First-principles data

* W4N3 (I4/mmm), at 8 GPa: PET-OMAD-S (machine-learned potential) average volume per atom 11 Å3/atom
* zinc-blende aluminium arsenide (F-43m): r2SCAN meta-GGA directionally averaged hole effective mass (harmonic mean) 0.267 m_0, temperature of fusion (T_fus) 1952 K [lab value: melting point 1740 °C (zincblende, under 1 atm As)]
* Al2C4Ta3Ti3 (P-3m1), (0001) plane strained biaxially by +1.2%: DFT (PBE) electronic DOS in a window of about ±0.4 eV centered on the Fermi energy 0.305 states/eV per atom, E(ε) − E(0) 4.708 meV/atom, direction-averaged in-plane stress σip (positive for tension) 4.874 GPa
* AgNbS3 (R3c), +1.2% uniaxial strain along [1-100]: HSE06@PBE calculated lowest direct bandgap 1.027 eV
* NbP (P63/mmc), started as NiAs type: r2SCAN meta-GGA (remark: doubtful: it includes the strain energy of another functional's geometry) energy difference ΔE with respect to the I41md phase 72.84 meV/atom
* Ba2ZrTiO6 (P4/mmm), +3% uniaxial strain along [001]: DFT-LDA (remark: doubtful) average electron effective mass 0.66 m_0
* Cd2Co3Cu3N2 (P-4m2): DFT (PBEsol) total magnetic moment per atom 0.2 μ_B/atom
* Co8Mo2NiTa (Pmm2): MACE-MPA-0 (machine-learned potential) average volume per atom 12 Å3/atom
* BaBiIn (P6_3/mmc): MACE-MPA-0 (machine-learned potential) ΔEf -0.5 eV per atom
* GeHfO6Sr2 (Fm-3m): r2SCAN meta-GGA ρ 7.042 g/cm^3, mean NN distance 2.090 Å, a-axis lattice constant 7.898 Å, mean distance between the germanium site and the 6 closest atoms 1.893 Å
* Li2PbSe4Ti (Pmm2): PET-OMat-S (machine-learned potential) average volume per atom 23 Å3/atom
* GaN6Sc5 (P-6m2): PET-OMAD-S (machine-learned potential) VRH shear modulus G 73.94 GPa, E_VRH 193.1 GPa, Poisson's ratio (Voigt–Reuss–Hill average) 0.306, vL (polycrystal) 8.034 km s⁻¹, vt (polycrystal) 4.251 km s⁻¹, Debye temperature from elastic constants 604.7 K
* hcp Ni (P63/mmc): r²SCAN+rVV10 (remark: doubtful) mean Fermi velocity ⟨vF⟩ 2.719 10⁵ m/s
* Hf2MoN3 (I4/mmm): MACE-MPA-0 (machine-learned potential) average volume per atom 11 Å3/atom
* MgZn5O6 (P3m1), -2% uniaxial strain along [1-100]: DFT (PBEsol) (remark: doubtful) uniaxial stress (tension positive) -2.259 GPa
* S3SiZn (Cc), +1.5% strain applied along the [001] axis: DFT (PBEsol) (remark: doubtful) directionally averaged hole effective mass (harmonic mean) 1.442 m_0